{"compound": "amorphous HfO2 with 6.7 OH per nm²", "system": "reaction O-H* + Hf(NEtMe)4 → O-Hf(NEtMe)3* + HNEtMe (Hf(NEtMe)4 = tetrakis(ethylmethylamido)hafnium) at a full inhibitor layer of butanethiol (bound by BuSH + OH* → C4H9S* + H2O; 3.3 per nm²), 1.19 nm² cell, gas at 10 Pa", "method": "transition-state theory on ωB97M-V//r2SCAN+rVV10", "remark": "not checked against measurements; a surface atom is drawn up, over an unknown barrier; from a constrained structure, not a true saddle; one patch of a glass that a learned potential made; the separated products may be too high; with estimated vibrations", "log10 of the net rate per site in s⁻¹, ignoring competing reactions (150 °C)": -14.0, "log10 of the net rate per site in s⁻¹, ignoring competing reactions (250 °C)": -12.7, "log10 of the net rate per site in s⁻¹, ignoring competing reactions (350 °C)": -11.8}
{"compound": "bare Cu(111)", "system": "reaction [Cl]* + Ru(EtCp)2 → EtCp* + [Cl]Ru(EtCp) (Ru(EtCp)2 = bis(ethylcyclopentadienyl)ruthenium) at a full inhibitor layer of trichloro(propyl)silane (bound by Si(nPr)Cl3 → SiC3H7Cl2* + Cl*; 2.0 per nm²), 1.48 nm² cell, gas at 10 Pa", "method": "transition-state theory on rev-vdW-DF2//r2SCAN+rVV10", "remark": "not checked against measurements; a lower path may exist; no saddle was found; the products lie above the transition state; with estimated vibrations", "log10 of the net rate per site in s⁻¹, ignoring competing reactions (150 °C)": -28.9, "log10 of the net rate per site in s⁻¹, ignoring competing reactions (250 °C)": -22.9, "log10 of the net rate per site in s⁻¹, ignoring competing reactions (350 °C)": -18.8}
{"compound": "Mo (110), bare", "system": "reaction Mo(NtBu)2(NMe2)2 → Mo(NtBu)(NMe2)2* + NtBu* (Mo(NtBu)2(NMe2)2 = bis(tert-butylimido)bis(dimethylamido)molybdenum) at a full inhibitor layer of butylphosphonic acid (bound by BuPO3H2 → PC4H10O3* + ½ H2; 5.9 per nm²), less one molecule per cell,, 1.54 nm² supercell, gas pressure 10 Pa", "method": "transition-state theory on r2SCAN+rVV10", "remark": "not checked against measurements; a structure isn't fully relaxed; a surface atom is drawn up, over an unknown barrier; from a constrained structure, not a true saddle; its electronic state is in doubt; the final products' energy is unknown; the reference layer relaxed to a lower form; with estimated vibrations", "log10 of the net rate per site in s⁻¹, ignoring competing reactions (150 °C)": -90.2, "log10 of the net rate per site in s⁻¹, ignoring competing reactions (250 °C)": -74.2, "log10 of the net rate per site in s⁻¹, ignoring competing reactions (350 °C)": -63.3}
{"compound": "methylated amorphous SiO2 (a model of SiOCH), with 2.8 Si-CH3 and 1.4 OH per nm²", "system": "reaction OH* + pyrrole → NC4H4* + H2O, 1.45 nm² cell, gas at 10 Pa", "method": "transition-state theory on ωB97M-V//r2SCAN+rVV10", "remark": "r2SCAN+rVV10 missed its lab check on sticking probabilities; one patch of a glass that a learned potential made; the slab may have a lower form", "log10 of the net rate per site in s⁻¹, ignoring competing reactions (150 °C)": -16.2, "log10 of the net rate per site in s⁻¹, ignoring competing reactions (250 °C)": -13.2, "log10 of the net rate per site in s⁻¹, ignoring competing reactions (350 °C)": -11.1, "log10 of the net rate per site in s⁻¹, ignoring competing reactions (450 °C)": -9.5}
{"compound": "amorphous TiO2 with 4.1 OH per nm²", "system": "reaction [C5H5N]H* + Hf(NMe2)4 → [C5H5N]Hf(NMe2)3* + HNMe2 (Hf(NMe2)4 = tetrakis(dimethylamido)hafnium) at a full inhibitor layer of pyridine (bound by pyridine + H* → C5H6N*; 1.4 per nm²), less one molecule per cell,, 1.46 nm² cell, gas at 10 Pa", "method": "transition-state theory on rev-vdW-DF2//r2SCAN+rVV10", "remark": "not checked against measurements; a higher saddle may lie on the way; a product has no bond to the surface, and might desorb; from a constrained structure, not a true saddle; one patch of a glass that a learned potential made; with estimated vibrations", "log10 of the net rate per site in s⁻¹, ignoring competing reactions (150 °C)": 1.1, "log10 of the net rate per site in s⁻¹, ignoring competing reactions (250 °C)": 1.1, "log10 of the net rate per site in s⁻¹, ignoring competing reactions (350 °C)": 0.0}
{"compound": "a-Si₃N₄ with 4.3 NH₂/nm² and 4.3 NH/nm²", "system": "reaction Mo(CO)6 → MoC6O6(NH2)* (in which the surface's Si-N bond parts, with what it took from the surface in brackets) at a full inhibitor layer of hexafluoroacetylacetone (enol) (bound by Hhfac + NH2* → C5HO2F6* + NH3; 1.7 per nm²), 1.16 nm² supercell, gas pressure 10 Pa", "method": "transition-state theory on HSE06-D3(BJ)//r2SCAN+rVV10", "remark": "not checked against measurements; its edge-sharing tetrahedra may be unusually reactive; one patch of a glass that a learned potential made; the product can fall back, so it assumes a further step that takes 1 s; the slab has a lower form; with estimated vibrations", "log10 of the net rate per site in s⁻¹, ignoring competing reactions (150 °C)": -16.3, "log10 of the net rate per site in s⁻¹, ignoring competing reactions (250 °C)": -13.4, "log10 of the net rate per site in s⁻¹, ignoring competing reactions (350 °C)": -12.8}
{"compound": "amorphous Ta2O5 with 4.7 OH per nm²", "system": "reaction RuCp2 → Ru(C5H5)* + C5H5* (RuCp2 = bis(cyclopentadienyl)ruthenium), 1.27 nm² cell, gas at 10 Pa", "method": "transition-state theory on ωB97M-V//r2SCAN+rVV10", "remark": "r2SCAN+rVV10 missed its lab check on sticking probabilities; one patch of a glass that a learned potential made; the product can fall back, so it assumes a further step that takes 1 s; the saddle may be that of another motion; the slab has a lower form; with estimated vibrations", "log10 of the net rate per site in s⁻¹, ignoring competing reactions (150 °C)": -27.8, "log10 of the net rate per site in s⁻¹, ignoring competing reactions (250 °C)": -24.7, "log10 of the net rate per site in s⁻¹, ignoring competing reactions (350 °C)": -22.9, "log10 of the net rate per site in s⁻¹, ignoring competing reactions (450 °C)": -21.7}
{"compound": "clean TiN(100) surface", "system": "reaction [C6H6N]* + RuCp2 → C5H5* + [C6H6N]Ru(C5H5) (RuCp2 = bis(cyclopentadienyl)ruthenium) at a full inhibitor layer of aniline (bound by aniline → C6H6N* + ½ H2; 4.5 per nm²), less one molecule per cell,, 1.78 nm² supercell, gas pressure 10 Pa", "method": "transition-state theory on r2SCAN+rVV10", "remark": "not checked against measurements; from a constrained structure, not a true saddle; the final products' energy is unknown; with estimated vibrations", "log10 of the net rate per site in s⁻¹, ignoring competing reactions (150 °C)": -48.1, "log10 of the net rate per site in s⁻¹, ignoring competing reactions (250 °C)": -36.9, "log10 of the net rate per site in s⁻¹, ignoring competing reactions (350 °C)": -30.7}
{"compound": "H–Si(110) (every top-layer Si singly H-terminated)", "system": "reaction Si-H* + aniline → Si-NHPh* + H2, 1.25 nm² supercell, gas pressure 10 Pa", "method": "transition-state theory on ωB97M-V//r2SCAN+rVV10", "remark": "r2SCAN+rVV10 missed its lab check on sticking probabilities; with estimated vibrations", "log10 of the net rate per site in s⁻¹, ignoring competing reactions (150 °C)": -22.0, "log10 of the net rate per site in s⁻¹, ignoring competing reactions (250 °C)": -18.0, "log10 of the net rate per site in s⁻¹, ignoring competing reactions (350 °C)": -15.2, "log10 of the net rate per site in s⁻¹, ignoring competing reactions (450 °C)": -13.2}
{"compound": "W (110), bare", "system": "reaction Hf(NEtMe)4 → C12H31HfN4* + H* (by C-H scission; Hf(NEtMe)4 = tetrakis(ethylmethylamido)hafnium) at a full inhibitor layer of butanal (bound by butanal → C4H7O* + ½ H2; 4.0 per nm²), less one molecule per cell,, 1.48 nm² supercell, gas pressure 10 Pa", "method": "transition-state theory on r2SCAN+rVV10", "remark": "not checked against measurements; a product has no bond to the surface, and might desorb; assumes that the H is carried off; with estimated vibrations", "log10 of the net rate per site in s⁻¹, ignoring competing reactions (150 °C)": -2.5, "log10 of the net rate per site in s⁻¹, ignoring competing reactions (250 °C)": -3.4, "log10 of the net rate per site in s⁻¹, ignoring competing reactions (350 °C)": -4.0}
{"compound": "clean C54-TiSi₂(001) surface", "system": "reaction [C5H7O2]* + Ru(tmm)(CO)3 → [C5H7O2]Ru(tmm)(CO)2* + CO (Ru(tmm)(CO)3 = tricarbonyl(trimethylenemethane)ruthenium) at a full inhibitor layer of acetylacetone (enol) (bound by Hacac → C5H7O2* + H*; 2.6 per nm²), less one molecule per cell,, 1.57 nm² supercell, gas pressure 10 Pa", "method": "transition-state theory on rev-vdW-DF2//r2SCAN+rVV10", "remark": "not checked against measurements; an upper limit; assumes that the by-product leaves freely; from a constrained structure, not a true saddle; the final products' energy is unknown; the slab has a lower form; the top may be a constrained point on the way into the layer; with estimated vibrations", "log10 of the net rate per site in s⁻¹, ignoring competing reactions (150 °C)": -9.0, "log10 of the net rate per site in s⁻¹, ignoring competing reactions (250 °C)": -5.9, "log10 of the net rate per site in s⁻¹, ignoring competing reactions (350 °C)": -5.3}
{"compound": "amorphous Al₂O₃ surface with an OH density of 7.2 nm⁻²", "system": "reaction O-H* + Mo(NMe2)4 → O-Mo(NMe2)3* + HNMe2 (Mo(NMe2)4 = tetrakis(dimethylamido)molybdenum) at a full inhibitor layer of aniline (bound by aniline + OH* → C6H6N* + H2O; 4.5 per nm²), 1.11 nm² supercell, gas pressure 10 Pa", "method": "transition-state theory on optB88-vdW//r2SCAN+rVV10", "remark": "not checked against measurements; from a constrained structure, not a true saddle; its electronic state is in doubt; one patch of a glass that a learned potential made; other bonds change too; the final products' energy is unknown; the slab has a lower form; with estimated vibrations", "log10 of the net rate per site in s⁻¹, ignoring competing reactions (150 °C)": -131.1, "log10 of the net rate per site in s⁻¹, ignoring competing reactions (250 °C)": -107.0, "log10 of the net rate per site in s⁻¹, ignoring competing reactions (350 °C)": -90.7}
{"compound": "bare Ru(0001)", "system": "reaction MoCl5 → MoCl4* + Cl* at a full inhibitor layer of 3-hexyne (bound by hexyne → C6H9* + ½ H2; 3.2 per nm²), 1.57 nm² cell, gas at 10 Pa", "method": "transition-state theory on r2SCAN+rVV10", "remark": "not checked against measurements; a product has no bond to the surface, and might desorb; an unconfirmed saddle; each molecule is taken to wait as the bound ion; the adsorbed precursor is ionized, so this holds only at about one per cell; the product can fall back, so it assumes a further step that takes 1 s; with estimated vibrations", "log10 of the net rate per site in s⁻¹, ignoring competing reactions (250 °C)": 1.6, "log10 of the net rate per site in s⁻¹, ignoring competing reactions (400 °C)": -0.4, "log10 of the net rate per site in s⁻¹, ignoring competing reactions (550 °C)": -2.9}
{"compound": "Cu₂O(100) with 5.6×10¹⁴ cm⁻² bridging OH (copper native oxide model)", "system": "reaction O-H* + MoCl5 → O-MoCl4* + HCl at a full inhibitor layer of butylphosphonic acid (bound by BuPO3H2 + OH* → PC4H10O3* + H2O; 5.6 per nm²), less one molecule per cell,, 1.43 nm² supercell, gas pressure 10 Pa", "method": "transition-state theory on rev-vdW-DF2//r2SCAN+rVV10", "remark": "not checked against measurements; a higher saddle may lie on the way; a surface atom is drawn up, over an unknown barrier; an unconfirmed saddle; its electronic state is in doubt; the adsorbed precursor is ionized, so this holds only at about one per cell; the reference layer relaxed to a lower form; with estimated vibrations", "log10 of the net rate per site in s⁻¹, ignoring competing reactions (250 °C)": -7.6, "log10 of the net rate per site in s⁻¹, ignoring competing reactions (400 °C)": -5.3, "log10 of the net rate per site in s⁻¹, ignoring competing reactions (550 °C)": -3.9}
{"compound": "dimerized (100) face of Si₀.₅Ge₀.₅ (2×1 reconstruction, every dimer atom singly H-terminated)", "system": "reaction Ge-H* + PH3 → Ge-PH2* + H2, 1.22 nm² supercell, gas pressure 10 Pa", "method": "transition-state theory on rev-vdW-DF2//r2SCAN+rVV10", "remark": "this method missed its lab check on sticking probabilities; one random arrangement of the alloy; with estimated vibrations", "log10 of the net rate per site in s⁻¹, ignoring competing reactions (150 °C)": -18.8, "log10 of the net rate per site in s⁻¹, ignoring competing reactions (250 °C)": -15.0, "log10 of the net rate per site in s⁻¹, ignoring competing reactions (350 °C)": -12.3, "log10 of the net rate per site in s⁻¹, ignoring competing reactions (450 °C)": -10.4}